Simulation summary

PBE predicts that ordered In0.25Ga0.75N (Cm) has a volume of 12.8 Å³ per atom.